{"formula": "CaAs", "sg": "P63/mmc", "xc": "r2SCAN+rVV10, from the optical spectrum", "plasma frequency ωp of the free electrons [eV]": 4.95}
{"formula": "tetragonal Cu₄TiTe₄", "sg": "I4̄2m, No. 121", "case": "temperature: 300", "xc": "Boltzmann equation in PET-MAD, on a structure that the potential relaxed and DFT didn't", "average lattice thermal conductivity at 300 K from the Boltzmann transport equation with a machine-learned potential [W/m·K]": 4.59, "MLIP-BTE lattice thermal conductivity κL in the best-conducting direction at 300 K [W/m·K]": 4.72, "κL along the lowest-κ direction at 300 K (MLIP, BTE) [W/m·K]": 4.33, "lattice thermal conductivity anisotropy ratio κ_max/κ_min at 300 K (BTE, machine-learned potential)": 1.09, "direction-averaged LTC in the isotopically pure limit at 300 K (MLP-based phonon BTE) [W/m·K]": 4.63, "mean frequency-normalised phonon linewidth at 300 K from MLIP-based Boltzmann transport [%]": 1.7}
{"formula": "monoclinic Ti₂O₃(OH)₂·2H₂O", "sg": "Cm, No. 8", "xc": "HSE06", "calculated lowest direct bandgap [eV]": 4.65}
{"formula": "tetragonal CsCu₂S₂", "sg": "I4/mcm, No. 140", "xc": "r2SCAN+rVV10", "magnetic moment per atom [Bohr magnetons per atom]": 0.0}
{"formula": "ScRuP", "sg": "P-62m", "xc": "r2SCAN+rVV10", "degree of current spin polarization (negative when minority-spin dominated) [%]": 0.0, "root mean square Fermi velocity [10⁵ m/s]": 5.75, "minimum plasma frequency over all directions [eV]": 1.54, "ρλ product [10⁻¹⁶ Ω m²]": 17.0, "best-axis ρλ product [10⁻¹⁶ Ω m²]": 6.4, "worst-axis ρλ product [10⁻¹⁶ Ω m²]": 94.3}
{"formula": "tetragonal ordered Ta₀.₅Nb₂.₅Te₂", "sg": "P4mm, No. 99", "xc": "r2SCAN+rVV10", "highest Drude plasma frequency along any direction [eV]": 5.03, "plasma frequency anisotropy (ωp,max − ωp,min) [eV]": 3.60}
{"formula": "hexagonal KCaMg₃Bi₃", "sg": "P6̄, No. 174", "xc": "r2SCAN+rVV10", "V/N [Å^3/atom]": 36}
{"formula": "triclinic Ba₃Pb₅S₈", "sg": "P1, No. 1", "xc": "r2SCAN+rVV10", "heat of formation [eV/atom]": -1.3}
{"formula": "rhombohedral LiMg₃CoO₅", "sg": "R3m, No. 160", "xc": "r2SCAN+rVV10", "magnetic moment per atom [Bohr magnetons per atom]": 0.0}
{"formula": "monoclinic Hf₄CuSi₄", "sg": "C2/m, No. 12", "xc": "r2SCAN, for the best-conducting or the mean polarisation", "remark": "above a zero of ε1 at 0.54 eV that is too damped to count", "first plasmon energy Ep (best-conducting or mean polarisation) [eV]": 18.95}
{"formula": "1T-titanium(IV) selenide", "xc": "r²SCAN", "magnetic moment per atom [Bohr magnetons per atom]": 0.0}
{"formula": "triclinic bismuth tetrathiophosphate", "sg": "P1̄, No. 2", "xc": "derived from perturbation theory for the dielectric response (r2SCAN)", "in-plane optical anisotropy Δn": 0.256}
{"formula": "orthorhombic Mg₂InO₂(BO₃)", "sg": "Pbam, No. 55", "xc": "r²SCAN", "me* [m₀]": 0.40}
{"formula": "Fe2P", "sg": "P-62m", "measured": "density = 6.8 g/cm³ (300 K)", "xc": "PBE", "volumetric mass density [g/cm3]": 7.11, "ΔE vs. competing phases [meV per atom]": 10, "cohesive energy Ec [eV/atom]": 4.90, "D(EF) [per eV per atom]": 0.95}
{"formula": "trigonal SrCdSbH", "sg": "P3m1, No. 156", "xc": "r2SCAN, of the electrons alone, at long wavelengths", "refractive index (RI)": 3.115, "birefringence": 0.434}
{"formula": "γ-P3N5", "sg": "Imm2", "xc": "phonons at Γ and the response to a field (r2SCAN)", "total (electronic + ionic) dielectric constant passed to AMSET": 9.6, "effective polar-optical-phonon (POP) energy [meV]": 106}